Calculated properties

We ran PBE0 on Na2Ti3O7 (P21/m) and found that its enthalpy of formation is -2.91 eV atom⁻¹. Experimentally, it has a formation enthalpy of -850 kcal/mol (298 K).

We ran r2SCANh on Ba2EuSbO6 (Fm-3m) (remark: in its own antiferromagnetic order) and found that its total magnetic moment per atom is 0.00 μB per atom.

We ran BEEF-vdW on hexagonal Laves phase ZrAl₂ and found that its V/N is 17.7 Å3/atom.

When Al2W3O12 (Pbcn) is calculated with revTPSS, the elastic stiffness coefficient c33 is 132 GPa, the elastic stiffness coefficient c44 is 50.3 GPa and the elastic stiffness coefficient c66 is 35.1 GPa.

When A15 Nb₃Au is calculated with revPBE+D3, the P-wave velocity is 5.15 km s⁻¹, the shear-wave speed is 2.55 km s⁻¹ and the Θ_D is 323 K. Experiment gives Nb3Au (Pm-3n) a Debye temperature of 280 K (A15, calorimetric).

We ran vdW-DF2 on spinel MnFe₂O₄ (Fd-3m, no. 227) and found that its enthalpy of formation is -1.65 eV atom⁻¹. In the lab, it shows a formation enthalpy of -292.8 kcal/mol (spinel, 298 K, galvanic cell EMF).

When rock-salt LaS (Fm-3m, no. 225) is calculated with revPBE, the elastic stiffness coefficient c33 is 178 GPa, the elastic stiffness coefficient c44 is 23.0 GPa and the elastic stiffness coefficient c66 is 23.0 GPa.

When tetragonal Fe₂B (I4/mcm, no. 140) is calculated with MS2, the total magnetic moment per atom is 1.44 μB per atom. Measurements on it find a saturation moment per atom of 1.27 μB (extrapolated to 0 K).